Computed values

formula, symmetry, case, functional, remark, result
RuO2, P4_2/mnm, "migration of the C interstitial, highest-lying saddle-point configuration for carbon migration in the [001] direction, 2-fold coordinated by oxygen", r²SCAN, "run without spin, though r2SCAN would give the crystal moments", Bader charge on C 1.56 e; QTAIM atomic basin volume of C 3.8 Å^3
clean Ge(100)-p(2×2) with buckled dimers, -, "C atom (in CO; bonded to O, and to Ge of the surface) of reacted W(CO)6 (split into C5O5W (on Ge) and CO (on Ge)), surface concentration Γ = 0.78 nm⁻²", r2SCAN on r2SCAN+rVV10 geometries, other products may be lower, net Bader charge of the carbon atom in the ground state 0.92 e
clean Ru(0001), -, "C atom (bonded to 3 H and O; one of 3 alike) of intact adsorbed Si(nPr)(OMe)3, surface concentration Γ = 0.63 nm⁻²", r2SCAN on r2SCAN+rVV10 geometries, -, "net Bader charge of the carbon atom in the ground state 0.41 e; final-state Bader charge of C, including the core-hole charge -0.65 e; Bader electrons gained by the adsorbate upon core-hole creation (overestimates the charge transfer) 0.43; range of initial-state C 1s core-level shifts among like atoms (max − min) 0.11 eV"
excess carbon atom in a-Ti35Al15N50, -, "in one cell, at the highest saddle of the easiest endless path, with nearby atoms N 1.81, Ti 2.00, Ti 2.02, Ti 2.06, Ti 2.19, Ti 2.24 Å away", r²SCAN, a learned potential made the glass, C Bader charge -1.24 e; C partial volume (approx.) 5.1 Å^3; change in supercell magnetic moment upon C insertion -1.34 Bohr magnetons; Δr_max over all host atoms (found for N) 1.40 Å
am-Al2O3 with a surface OH concentration of 7.2 per nm², -, "C atom (bonded to 3 H and C; one of 6 alike) of intact adsorbed W(NtBu)2(NMe2)2, surface concentration Γ = 0.45 nm⁻²", r2SCAN on r2SCAN+rVV10 geometries, "one small patch, and a learned potential made the glass; the surface is metastable, as it has a lower form; at best metastable, as a reacted form is lower", "net Bader charge of the carbon atom in the ground state 0.05 e; final-state Bader charge of C, including the core-hole charge -1.09 e; Bader electrons gained by the adsorbate upon core-hole creation (overestimates the charge transfer) 0.09; range of initial-state C 1s core-level shifts among like atoms (max − min) 0.39 eV"
clean Rh(111), -, "C atom (bonded to O and Co, and to Rh of the surface; one of 3 alike) of intact adsorbed Co(CO)3(NO), surface concentration Γ = 1.01 nm⁻²", r2SCAN on r2SCAN+rVV10 geometries, "at best metastable, as a reacted form is lower", "net Bader charge of the carbon atom in the ground state 0.87 e; final-state Bader charge of C, including the core-hole charge 0.20 e; Bader electrons gained by the adsorbate upon core-hole creation (overestimates the charge transfer) 1.06"
"SnO2(110) (rutile, clean surface)", -, "C atom (in C5H7O2; bonded to O and 2 C; one of 2 alike) of reacted acetylacetone (enol) (split into C5H7O2 (on Sn) and H (on O)), surface concentration Γ = 0.78 nm⁻²", r2SCAN on r2SCAN+rVV10 geometries, "other products may be lower; less sure, as electrons probably drifted into a level that the hole pulls down", "final-state Bader charge of C, including the core-hole charge -0.40 e; Bader electrons gained by the adsorbate upon core-hole creation (overestimates the charge transfer) 0.25"
Mo(110)-(2×1) with 0.5 ML of O in threefold hollow sites, -, "C atom (in C6H14N; bonded to H, N and 2 C; C-N 1.49 Å, C-C 1.53 to 1.54 Å) of the adsorbed product of the step SiH3(NiPr2) → SiH3* + NiPr2*, surface concentration Γ = 0.89 nm⁻²", r2SCAN on r2SCAN+rVV10 geometries, the product may have lower forms, "net Bader charge of the carbon atom in the ground state 0.35 e; final-state Bader charge of C, including the core-hole charge -0.69 e; Bader electrons gained by the adsorbate upon core-hole creation (overestimates the charge transfer) 0.51"